First-principles data

Formula, Symmetry, Theory, Remark, Formation energy [eV/atom], experimental value
ZnMg₅Se₆, "Cmmm, no. 65", PBE, -, -1.09, -
MgNaBO₃, "C2/c, no. 15", SevenNet-l3i5+D3(BJ) (machine-learned potential), -, -2.49, -
niobium tin carbide MAX phase, -, PET-OMat-S (machine-learned potential), -, -0.46, -
NbHf₃S₈, "P2/m, no. 10", PBE+D3(BJ), -, -1.53, -
NbWSiGe, "Pmm2, no. 25", PBEsol, -, -0.17, -
Sn₂Si, "Imm2, no. 44", PBE, -, 0.12, -
TaN (tantalum nitride), "P6₃/mmc, no. 194", PBEsol, -, -1.17, TaN (phase not stated): formation enthalpy -58.2 kcal/mol (298 K)
TaSi₄C₅, "R3m, no. 160", PET-OMat-S (machine-learned potential), -, -0.11, -
VMo₂WS₈, "Pm, no. 6", r²SCAN+D3(BJ), -, -0.88, -
Ba2CaHf3O9, Amm2, LAK, doubtful: it includes the strain energy of another functional's geometry, -3.69, -
InSc₄N₅, "R-3m, no. 166", PBE, doubtful: it includes the strain energy of another functional's geometry, -1.49, -
CaTiO₃ (calcium titanate), "R3m, no. 160", PBEsol, -, -3.22, CaTiO3 (Pnma): formation enthalpy -1660.6 kJ/mol (298 K)
Mn₂BaB₂O₇, "P1, no. 1", PBE+U, -, -2.52, -
Ga₂InScSe₆, "P-3m1, no. 164", LDA, doubtful: it includes the strain energy of another functional's geometry, -0.71, -
Re₄STe₇, "P3m1, no. 156", LDA, doubtful: it includes the strain energy of another functional's geometry, 0.21, -
HfZrO₄, "P-4m2, no. 115", optB88-vdW, doubtful: it includes the strain energy of another functional's geometry, -3.90, -